DFT results

[r2SCAN with a full core hole] amorphous-phase Ga2O3, O atom (neighbours Ga at 1.85 Å (which has 4 O), Ga at 1.89 Å (4 O), Ga at 2.05 Å (5 O); 3.57 Å from the defect) at an O vacancy (charge 0; the missing O was bonded to 2 Ga; nearest metals Ga at 1.3 Å, Ga at 1.6 Å, Ga at 3.0 Å, Ga at 3.5 Å and Ga at 3.7 Å), 1 eV broadening, energy scale calibrated to ZnO's measured peak (remark: not checked against measurements; a learned potential made the glass; includes a lasting rearrangement of the glass): O K-edge absorption cross section at the 1st of 4 peaks = 1.20 Mb, O K-edge XAS peak cross-section (peak 2 of 4) = 0.87 Mb, photoabsorption cross-section σ at the 3rd of 4 O K-edge peaks = 0.92 Mb, absolute height of the 4th of 4 oxygen K-edge XAS peaks = 0.34 Mb
[PBE0-D3(BJ)//ωB97X-D3(BJ)] gas-phase dissociation Me-amd → CH3NCNCH3 + CH3, parent molecule: the neutral radical of the N,N'-dimethylacetamidinato ligand (remark: not checked against measurements): bond cleavage energy at 0 K = 1.20 eV
[LAK] LaMg4Cu (space group P-62m, #189), r2SCAN structure: average Fermi velocity = 4.32 ×10⁵ m/s
[r2SCAN+rVV10] 5-layer stack of WS2 in AbA BcB AbA BaB CbC stacking, sites lettered from the bottom, anions in capitals (remark: not checked against measurements): average electrostatic potential at the atoms of layer 5 relative to those of layer 4 (layers numbered from the bottom) = 46.9 mV, transferred electron density Δn from layer 4 (lower) to layer 5 (upper) = -1.65 ×10¹² cm⁻²
[binary-encounter-Bethe (BEB) theory on Hartree-Fock orbitals with an ωB97M-V threshold] gaseous Ir(Me-amd)(CO)2, name: dicarbonyl(N,N'-dimethylacetamidinato)iridium (remark: not checked against measurements; Hartree-Fock's electronic state may differ from DFT's): kiz (Maxwellian, Te = 2 eV) = 8.6e-16 m³/s, kiz (Maxwellian, Te = 3 eV) = 5.5e-15 m³/s, kiz (Maxwellian, Te = 5 eV) = 3.1e-14 m³/s, kiz (Maxwellian, Te = 10 eV) = 1.6e-13 m³/s
[HISS + one-dimensional multiphonon theory with HSE06 coupling] m-hafnium(IV) oxide, Tc substituting for Hf, net spin 1 μB at charge -2 and 0 μB at charge -3 (remark: one charge is never the lowest (negative U); a lower electronic state was found; the carrier changes its orbital on the way; one vibration describes it poorly; such values missed their lab check badly, and real capture can be far faster): σn (direct multiphonon, 300 K, q = -2) = 1.1e-24 cm²
[r2SCAN + Landauer transport] fcc Cu Σ5 (210)[001] symmetric tilt grain boundary with B segregant, interstitial, 3.5 solute atoms per nm² (remark: this method missed its lab check on pure metals' clean boundaries; may not be converged): change in specific resistance relative to the clean grain boundary = 0.15 fΩ m², areal resistance = 0.291 fΩ m², average electron reflection coefficient = 25.2 %, Landauer–Büttiker conductance per unit area = 0.8657 ×10¹⁵ S/m²
[rev-vdW-DF2//r2SCAN+rVV10] tricarbonyl(1,3-cyclohexadiene)ruthenium adsorbed on diamond(100)-(2×1), with one H on each dimer atom, coverage 0.99 per nm², intact (remark: not checked against measurements): E_slab+ads − E_slab − E_ads,free = -0.44 eV
[B2GP-PLYP-D3(BJ)//ωB97X-D3(BJ)] gaseous W(OMe)3, name: trimethoxotungsten (remark: not checked against measurements): IP_vert = 6.17 eV, adiabatic ionisation energy = 5.25 eV
[PBE0-D3(BJ)] gaseous [Bi(OtBu)3]2: smallest Bi-O interatomic distance, central atom to ligand = 2.053 angstrom, longest Bi–O coordination distance at the Bi center = 2.776 angstrom, IAO net atomic charge on the central bismuth atom = 1.46 e, QTAIM atomic charge q(Bi) at the central atom = 1.87 e, distance between the two central atoms = 3.883 angstrom
[scalar-relativistic ωB97M-V] free pair of neutral phosphorus and zinc atoms, lowest electronic state found, relative to the separate atoms (remark: not checked against measurements): potential energy of interaction with the atoms 0.5 Å apart = 876.8 eV, potential energy of interaction with the atoms 0.6 Å apart = 505.0 eV, potential energy of interaction with the atoms 0.7 Å apart = 284.1 eV, potential energy of interaction with the atoms 0.8 Å apart = 164.3 eV, potential energy of interaction with the atoms 0.9 Å apart = 99.76 eV, potential energy of interaction with the atoms 1 Å apart = 63.38 eV
[rev-vdW-DF2] surface reaction C2H6_ads → C2H5_ads + H_ads on single-crystal Ni(111) (remark: not checked against measurements): ΔEr (each adsorbed species calculated separately) = 0.05 eV
[harmonic transition-state theory on RPBE//rev-vdW-DF2] surface reaction C2H5_ads → C2H4_ads + H_ads on single-crystal Rh(211): log10(kf/s⁻¹) at 200 °C = 10.9, log10(kf/s⁻¹) at 300 °C = 11.2, log10(kf/s⁻¹) at 400 °C = 11.5, 300 °C reverse rate constant per site at unit coverages, log10(k/s⁻¹) = 8.1
[CCSD(T)//ωB97X-D3(BJ)] gas-phase dissociation GeMe3F → GeMe2F + CH3 (remark: not checked against measurements): bond cleavage energy at 0 K = 3.53 eV
[optB86b-vdW on r2SCAN geometries] nickel monoaluminide (NiAl) (space group Pm-3m, #221): formation energy per atom = -0.66 eV atom⁻¹; vs expt.: formation enthalpy = -28.3 kcal/mol (CsCl type, 298 K)
[a mean-field microkinetic model on rev-vdW-DF2 (worse than guessing on published processes)] thermal (plasma-free) ALD of Mo on Mo(110), MoI4 + SiH4 chemistry, doses: 10 Pa for 2 s then 100 Pa for 10 s, with 5 s purges (remark: this model missed its lab check; by-products leave only because the model's crowding weakens their binding; self-limited growth, with solid MoSi2 favoured): net Mo atom uptake per ALD cycle at 100 °C = 1.0 atoms/nm²
[r2SCAN + T-matrix and Boltzmann transport] germanium-I, substitutional Zr dopant, neutral, Zr relaxed off the site (remark: this method missed its lab check): lattice thermal conductivity (LTC) with 1 × 10^17 defects/cm^3 at T = 300 K = 60.2 W/(m·K), phonon heat conductivity for 1 × 10¹⁸ defects per cubic centimetre at 300 K = 58.9 W/(m·K), lattice thermal conductivity κl (300 K, 1e19 defects/cm³) = 50.4 W/(m·K), lattice thermal conductivity at 300 K for a defect concentration of 1 × 10²⁰ cm⁻³ = 28.6 W/(m·K), 300 K lattice thermal conductivity at a defect density of 1E21 cm-3 = 10.1 W/(m·K)
[HSE06] tetragonal BaTiO3 (space group P4mm), interstitial Cu (remark: the perfect host is probably unstable at 0 K; a lower state may be missing; this method missed its lab check on levels): emission FWHM at 300 K for electron capture in charge state +3 = 0.72 eV
[ωB97X-D3(BJ)] gaseous IrF2Cl2, name: dichlorodifluoroiridium: distance from the iridium centre to a ligand fluorine atom = 1.843 angstrom, distance from the iridium centre to a ligand chlorine atom = 2.204 angstrom, Cl–Ir–Cl angle = 180 deg, angle between the Ir–Cl and Ir–F bonds = 90 deg, F–Ir–F angle = 180 deg
[rev-vdW-DF2] step c-[CH2CH2CH2CH2CH2](ad) → c-[CH2CH2CH2CH2CH](ad) + H(ad) on the Si-terminated (011) facet of PtSi (b < a < c) (remark: this method missed its lab check): Ea from the adsorbed reactant = 1.11 eV, transition-state energy relative to the gas-phase reactant = 0.68 eV
[DD-PBE0] one N atom replacing one O atom in a-InGaZnO4, at an O site originally bonded to Ga at 1.85 Å, Zn at 2.05 Å, In at 2.16 Å, In at 2.55 Å (remark: a learned potential made the glass; not checked against measurements, and a related check on crystals missed; a single hole may be bound too weakly; one site in one model): defect correlation energy U_eff = 0.10 eV
[rev-vdW-DF2] Al(CH3)F on W(110) (remark: some starts fell apart, so it may be short-lived): Bader net charge Q_ads = 0.19 e, work function shift on adsorption at 1 adsorbate per 1.14 nm² = -0.13 eV, largest harmonic frequency of the adsorbed species = 3031 cm^-1
[HSE06] a-InHfO_x (In:Hf = 5:1) (remark: a learned potential made the glass; not checked against measurements): In-projected weight of the highest occupied molecular orbital (HOMO) = 6 %, Hf-projected weight of the highest occupied molecular orbital (HOMO) = 1 %, O-projected weight of the highest occupied molecular orbital (HOMO) = 94 %
[rev-vdW-DF2] adsorbate-free Au(111) surface, ordered monolayer of the phosphonic acid C6H7O3P (R-PO(OH)2 → RPO3H* + ½ H2, R = phenyl), 4.58 molecules per nm², 2 per cell (remark: this kind of calculation missed its lab check; without the herringbone reconstruction): monolayer thickness (top atom of the uncoated surface to top atom of the molecules, excluding H) = 7.3 angstrom